## gaseous C11H23PSi (SMILES C[Si](C)(C)P1C2CCCC1CCC2), from the crystal with space group P21/c, 4 formula units per primitive cell
rev-vdW-DF2 results
molecular dipole moment: 1.29 D
mean r(Si–P): 2.278 Å
mean r(Si–C): 1.889 Å

## α-cristobalite SiO2(101) surface with 4.9 single silanol groups/nm², reaction O-SiH(NMe2)2* + NH2 → O-SiH(NMe2)(NMeCH2)* + NH3 (hydrogen abstraction by a radical; following O-H* + SiH(NMe2)3 → O-SiH(NMe2)2* + HNMe2; the grafted Si is bonded to one O of the surface), 1.63 nm² cell
r²SCAN+rVV10 results
remark: no other adsorption site was searched
zero-point energy correction to the adsorption energy before reaction: 0.08 eV